AM05 predicts that a (0001)-oriented slab of Bi3Mn2 (about 9 Å thick, with Cr for the outermost Mn) has a near-Fermi-level density of states (DOS, window half-width ≈ 0.2 eV) of 0.787 states/eV per atom, a spin polarization around the Fermi energy of 11.20 % and a maximum site-projected spin moment of 4.336 Bohr magnetons. hybrid DFT (HSE06) gives the (001) Ga2Ni2Sr surface (Fddd, No. 70) (9.4 Å film) a near-Fermi-level density of states (DOS, window half-width ≈ 0.2 eV) of 0.416 states/eV per atom. DFT (r2SCAN) predicts that the (11-20) surface of Mg2InN (P63/mmc) (8.0 Å film) (remark: doubtful) has a near-Fermi-level density of states (DOS, window half-width ≈ 0.2 eV) of 0.255 states/eV per atom. HSEsol gives the (11-20) surface of Ba3Ca (P-6m2) (4.2 Å film) (remark: doubtful: a label or description may not fit the structure that was computed) a near-Fermi-level density of states (DOS, window half-width ≈ 0.2 eV) of 1.268 states/eV per atom. DFT-PBEsol gives the (110) surface of Ca3CuN2O (P4/mmm) (12.3 Å film) a near-Fermi-level density of states (DOS, window half-width ≈ 0.2 eV) of 0.584 states/eV per atom. DFT (r2SCAN) predicts that Ti2WRh (P4/mmm) has a near-Fermi-level density of states (DOS, window half-width ≈ 0.2 eV) of 0.613 states/eV per atom and a ⟨vF⟩ of 4.223 10⁵ m/s. DFT-PBEsol gives AlCu5Co (I4mm, No. 107) a near-Fermi-level density of states (DOS, window half-width ≈ 0.2 eV) of 0.587 states/eV per atom, a spin polarization around the Fermi energy of -47.68 % and a maximum site-projected spin moment of 1.604 Bohr magnetons. rev-vdW-DF2 predicts that a sheet of TiAsS4 (P2/m) (1 layer) has a near-Fermi-level density of states (DOS, window half-width ≈ 0.2 eV) of 0.443 states/eV per atom. vdW-DF gives the (001) IrBaGe surface (P213, No. 198) (10.1 Å film) a near-Fermi-level density of states (DOS, window half-width ≈ 0.2 eV) of 0.451 states/eV per atom. r2SCAN+rVV10 predicts that the (110) Co4RuZr5 surface (P4/mmm, No. 123) (9.0 Å film) has a near-Fermi-level density of states (DOS, window half-width ≈ 0.2 eV) of 0.658 states/eV per atom, a spin polarization around the Fermi energy of 9.58 % and a maximum site-projected spin moment of 1.468 Bohr magnetons. DFT-PBEsol gives the (100) NiCo2Fe2 surface (I4mm, No. 107) (6.1 Å film) a near-Fermi-level density of states (DOS, window half-width ≈ 0.2 eV) of 0.999 states/eV per atom, a spin polarization around the Fermi energy of -62.00 % and a maximum site-projected spin moment of 2.887 Bohr magnetons. HSE12+SOC gives the (11-20) Sc3GeS2 surface (P-3m1, No. 164) (7.4 Å film) a near-Fermi-level density of states (DOS, window half-width ≈ 0.2 eV) of 0.324 states/eV per atom. DFT-PBEsol gives the (010) CuSc3 surface (Immm, No. 71) (4.8 Å film) a near-Fermi-level density of states (DOS, window half-width ≈ 0.2 eV) of 2.035 states/eV per atom. rev-vdW-DF2 gives the (11-20) Pd6Ca8Sr surface (R-3, No. 148) (8.6 Å film) a near-Fermi-level density of states (DOS, window half-width ≈ 0.2 eV) of 0.321 states/eV per atom. DFT (r2SCAN) gives the (110) AgSc3Mg4 surface (P4/mmm, No. 123) (12.3 Å film) a near-Fermi-level density of states (DOS, window half-width ≈ 0.2 eV) of 0.918 states/eV per atom. DFT-PBEsol gives the (10-10) Zn4Sc3Si2 surface (P-62m, No. 189) (16.7 Å film) a near-Fermi-level density of states (DOS, window half-width ≈ 0.2 eV) of 0.392 states/eV per atom. hybrid DFT (HSE06) predicts that the (100) Ag3Au4Pd surface (I4/mmm, No. 139) (8.1 Å film) has a near-Fermi-level density of states (DOS, window half-width ≈ 0.2 eV) of 0.221 states/eV per atom. DFT-PBEsol gives the (100) surface of ZrPd2Au (I4/mmm) (4.0 Å film) a near-Fermi-level density of states (DOS, window half-width ≈ 0.2 eV) of 1.120 states/eV per atom. DFT (r2SCAN) gives the (110) ZnRh3Nb2 surface (P4/mmm, No. 123) (4.1 Å film) (remark: doubtful) a near-Fermi-level density of states (DOS, window half-width ≈ 0.2 eV) of 0.639 states/eV per atom. vdW-DF3-opt1 predicts that the (110) In4ZrSc5 surface (P4/mmm, No. 123) (9.3 Å film) (remark: doubtful: the cells may differ in a second way, such as a distortion that only some of them made, so their differences needn't come from the stated change) has a near-Fermi-level density of states (DOS, window half-width ≈ 0.2 eV) of 0.926 states/eV per atom. DFT-PBEsol gives the (10-11) Mn7Zr6 surface (R-3m, No. 166) (4.2 Å film) a near-Fermi-level density of states (DOS, window half-width ≈ 0.2 eV) of 1.429 states/eV per atom. DFT (LDA) gives the (11-20) AuBaGe surface (P-6m2, No. 187) (8.9 Å film) a near-Fermi-level density of states (DOS, window half-width ≈ 0.2 eV) of 0.982 states/eV per atom. DFT-PBEsol gives AlIr2HfSr (I-4m2, No. 119) a near-Fermi-level density of states (DOS, window half-width ≈ 0.2 eV) of 0.490 states/eV per atom, a Hill shear modulus of 40.81 GPa, an isotropic Young's modulus in the Voigt–Reuss–Hill (VRH) scheme of 110.4 GPa, an elastic tensor component C11 of 161.6 GPa, an elastic tensor component C12 of 98.07 GPa and an elastic tensor component C13 of 103.9 GPa. DFT (r2SCAN) gives the (110) Ni2Co2Fe surface (I4mm, No. 107) (7.0 Å film) a near-Fermi-level density of states (DOS, window half-width ≈ 0.2 eV) of 0.883 states/eV per atom, a spin polarization around the Fermi energy of -65.76 % and a maximum site-projected spin moment of 3.246 Bohr magnetons. HISS gives a (100) film of BaGa3Al (about 11 Å thick, with Mg for the outermost Al) (remark: doubtful) a near-Fermi-level density of states (DOS, window half-width ≈ 0.2 eV) of 0.401 states/eV per atom. DFT (LDA) predicts that GaAuMg2Sr (I4mm, No. 107) has a near-Fermi-level density of states (DOS, window half-width ≈ 0.2 eV) of 0.638 states/eV per atom. DFT-PBEsol predicts that Zn2AuMg (I-4m2, No. 119) has a near-Fermi-level density of states (DOS, window half-width ≈ 0.2 eV) of 0.245 states/eV per atom, a ⟨vF⟩ of 10.79 10⁵ m/s, a Hill shear modulus of 26.59 GPa, an isotropic Young's modulus in the Voigt–Reuss–Hill (VRH) scheme of 72.85 GPa, an elastic tensor component C11 of 118.8 GPa and an elastic tensor component C12 of 73.87 GPa. DFT-PBEsol gives the (110) CoRh surface (I41/amd, No. 141) (7.7 Å film) a near-Fermi-level density of states (DOS, window half-width ≈ 0.2 eV) of 1.714 states/eV per atom, a spin polarization around the Fermi energy of -12.85 % and a maximum site-projected spin moment of 1.965 Bohr magnetons. SG4 predicts that FeB-type zirconium monosilicide has a near-Fermi-level density of states (DOS, window half-width ≈ 0.2 eV) of 0.266 states/eV per atom. DFT (r2SCAN) predicts that La2SbO2 (I4/mmm) has a near-Fermi-level density of states (DOS, window half-width ≈ 0.2 eV) of 0.169 states/eV per atom. DFT (r2SCAN) predicts that RhGe (Pnma) has a near-Fermi-level density of states (DOS, window half-width ≈ 0.2 eV) of 0.424 states/eV per atom. DFT-PBEsol gives the (110) ZnCrTi2 surface (P4/mmm, No. 123) (4.3 Å film) a near-Fermi-level density of states (DOS, window half-width ≈ 0.2 eV) of 1.084 states/eV per atom.